[r²SCAN] PdGa [P213], point defect Sn_Ga, 1/16 substitution: a-axis lattice constant = 4.930 angstrom, average distance from the dopant site to its 13 nearest neighbors = 2.884 angstrom, change in cell volume per atom = 1.606 %
[r²SCAN] Co5Ag3 [P3m1], Zn substituting for Co (site 5 of 5), 5% Zn (remark: doubtful: the cells may differ in a second way, such as a distortion that only some of them made, so their differences needn't come from the stated change): a-axis lattice constant = 2.673 angstrom, lattice constant c = 17.45 angstrom, average distance from the dopant site to its 12 nearest neighbors = 2.728 angstrom, change in cell volume per atom = 0.757 %
[HSE06] wolframite-type InVO4 [P2/c], Sc substituting for V, 1 in 4: a-axis lattice constant = 4.691 angstrom, b-axis lattice constant = 5.803 angstrom, lattice constant c = 5.340 angstrom, average distance from the dopant site to its 6 nearest neighbors = 2.118 angstrom, change in cell volume per atom = 10.39 %
[r²SCAN] ZrPtPdIn [F-43m]: a-axis lattice constant = 6.593 angstrom
[r²SCAN] D022 NbPd3, point defect Zn_Nb, 1/9 substitution: a-axis lattice constant = 3.908 angstrom, lattice constant c = 7.966 angstrom, average distance from the dopant site to its 12 nearest neighbors = 2.791 angstrom, change in cell volume per atom = -0.402 %
[r²SCAN] Ba4AgZn [P4/mmm], Cd substituting for Zn, 1 in 4: a-axis lattice constant = 4.166 angstrom, lattice constant c = 15.27 angstrom, average distance from the dopant site to its 8 nearest neighbors = 3.559 angstrom, change in cell volume per atom = 1.109 %
[r²SCAN] LaNiGeN [P4/nmm]: a-axis lattice constant = 3.852 angstrom, lattice constant c = 8.638 angstrom
[PBEsol] MnFe3Ni [Fmm2]: a-axis lattice constant = 2.881 angstrom, b-axis lattice constant = 3.820 angstrom, lattice constant c = 19.44 angstrom, theoretical density = 8.728 g cm⁻³, mean nearest-neighbour (NN) spacing = 2.392 angstrom, mean Ni–neighbor distance (14 nearest neighbors) = 2.556 angstrom
[PBEsol] Cd6SeTe5 [C2], point defect I_Te (site 2 of 3), 1/15 substitution: a-axis lattice constant = 7.642 angstrom, b-axis lattice constant = 4.503 angstrom, lattice constant c = 20.57 angstrom, average distance from the dopant site to its 4 nearest neighbors = 3.077 angstrom, change in cell volume per atom = 1.103 %
[r²SCAN] Co2Hf3Si4 [C2/m]: a-axis lattice constant = 9.821 angstrom, b-axis lattice constant = 3.853 angstrom, lattice constant c = 7.425 angstrom
[HSE06] SrCaPb2Te4 [P2/m], point defect Al_Pb (site 1 of 2), 1/8 substitution: a-axis lattice constant = 7.960 angstrom, b-axis lattice constant = 4.596 angstrom, lattice constant c = 8.009 angstrom, average distance from the dopant site to its 6 nearest neighbors = 3.101 angstrom, change in cell volume per atom = -1.498 %
[PBEsol] ordered Mg0.5Zn0.5Zr2 [P4/mmm]: a-axis lattice constant = 3.023 angstrom, lattice constant c = 13.66 angstrom